First-principles data

| Formula | Symmetry | System | Theory | Remark | Result | observed |
|---|---|---|---|---|---|---|
| wurtzite CdTe | P63mc | interstitial B | r2SCAN+rVV10 | - | ΔV_rel(B_i) -3.4 Å^3; Δμ_tot of the cell upon incorporation of a single B atom 1 μB | - |
| anti-Ruddlesden-Popper Ca4P2O | - | - | r2SCAN+rVV10 | - | volume per atom 21.4 A^3/atom | - |
| Sb8Te9 | R-3m | - | r2SCAN+D4 | - | theoretical band gap 0.00 eV | - |
| Ti5Zn2Al | I4/mmm | - | r2SCAN meta-GGA | - | volume per atom 16.1 A^3/atom | - |
| Heusler Ni2ZrAl | - | V_Ni⁰, Ni-rich | r2SCAN meta-GGA | - | ΔEf 0.69 eV | - |
| Pr2O2S | P-3m1 | - | r2SCAN meta-GGA | - | volume per atom 19.2 A^3/atom | - |
| Mg2HgZnSe4 | I-42m | - | HSE06 hybrid DFT | - | theoretical smallest valence-to-conduction band separation at the same k-point 2.10 eV; theoretical fundamental gap including spin–orbit effects 1.97 eV | - |
| WMo3 | Fm-3m | (221) surface plane | DFT-LDA | - | specific surface energy 3.56 J/m^2 | - |
| LiAg11V12F72 | C2/m | - | r2SCAN meta-GGA | - | total magnetic moment per atom 0.00 μ_B/atom | - |
| In2HfF6 | P-3m1 | - | r2SCAN meta-GGA | - | ρ 4.56 g/cm3; decomposition energy (negative if stable) 27 meV atom⁻¹; cohesive energy per atom 4.90 eV/atom | - |
| Hf2CuSi2 | C2/m | - | r2SCAN meta-GGA | - | ρ 10.03 g/cm3; decomposition energy (negative if stable) 9 meV atom⁻¹; cohesive energy per atom 5.91 eV/atom; total DOS at the Fermi energy 0.36 per eV per atom | - |
| Sr2Sc2O5 | C2/m | - | r2SCAN meta-GGA | - | modulus of elasticity in shear 46 GPa; Young modulus 117 GPa | - |
| CuAu3 | I4/mmm | - | r2SCAN meta-GGA | - | total magnetic moment per atom 0.00 μ_B/atom | - |
| Y3MgN2 | P63/mmc | - | r2SCAN meta-GGA | - | volume per atom 19.6 A^3/atom | - |
| ilmenite-type LiNbO3 | R-3 | - | HSE06 hybrid DFT | - | theoretical band gap 5.50 eV | LiNbO3 (R3c): band gap = 4.0 eV (approximate) |
| Ca2Ge7O16 | P-4b2 | - | r2SCAN, harmonic | - | lowest zone-center optical phonon frequency from r2SCAN (imaginary modes shown as negative) 43 1/cm; highest Γ-point phonon frequency without LO-TO splitting (r2SCAN) 871 1/cm; min. cell-doubling phonon freq. (r2SCAN, imaginary as negative) 34 1/cm; max. imag. phonon freq. (r2SCAN, listed as negative, 0 if none) 0 1/cm; maximum phonon frequency (r2SCAN) 884 1/cm; avg. phonon freq. (DFT, r2SCAN) 418 1/cm | - |
| MgB7 | Imma | H_i | r2SCAN meta-GGA | may include the filling of a band | binding energy (BE) of one additional H atom -1.29 eV | - |
| HgCd3O4 | Pmn21 | - | HSE06 hybrid DFT | - | theoretical band gap 0.60 eV | - |
| LuTiSi | P4/nmm | - | r2SCAN meta-GGA | - | bulk modulus B 102 GPa | - |
| La3NS3 | Pnma | (100) surface plane | r2SCAN+D4 | - | VBM depth below vacuum 4.86 eV | - |
| La3AlO6 | Cmc21 | - | HSE06 hybrid DFT | - | theoretical smallest valence-to-conduction band separation at the same k-point 5.85 eV | - |
| Ge3Te4 | R-3m | elements: metals | r2SCAN meta-GGA | - | lowest energy change on exchanging the positions of two dissimilar atoms 0.72 eV | - |
| Ag2BeSnTe4 | I-42m | F_i | r2SCAN+rVV10 | - | binding energy (BE) of one additional F atom 3.38 eV; ΔV_rel(F_i) 6.9 Å^3; Δμ_tot of the cell upon incorporation of a single F atom 0.00 μB | - |
| Ca3Si2P4 | P21/c | (10-1) surface | r2SCAN meta-GGA | - | specific surface energy 0.61 J/m^2 | - |
| Zn3BeSe4 | I-42m | - | DD-r2SCANH with spin-orbit coupling | - | energy by which the lowest direct gap exceeds the band gap with the DD-r2SCANH functional 0.00 eV | - |
| BaIrAl3 | Imma | (011) surface | r2SCAN+rVV10 | - | specific surface energy 1.40 J/m^2 | - |
| La3BiSe6 | Cmc21 | - | r2SCAN+rVV10 | - | formation energy per atom -1.82 eV/atom | - |
| Sm2MgPdO6 | P21/c | - | DFT (PBEsol) | - | Eg (PBEsol, f bands excluded, Hubbard-I valence) 1.7 eV | - |
| LiMgVO4 | Cmcm | - | r2SCAN meta-GGA | - | clamped-ion permittivity ε∞ computed with the r2SCAN functional 3.41 | - |
| Ba3P2 | I-42d | - | the study of doping limits (r2SCAN, against HSE06's band edges) | - | n-type dopability limit below the conduction-band minimum (CBM) -0.37 eV; lowest Fermi level attainable by p-type doping, referenced to the VBM 0.36 eV | - |
| MgB12C2 | Pm | - | r2SCAN meta-GGA | - | bulk modulus B 205 GPa | - |
| YHf3N4 | P63/mmc | - | r2SCAN meta-GGA | - | volume per atom 12.2 A^3/atom | - |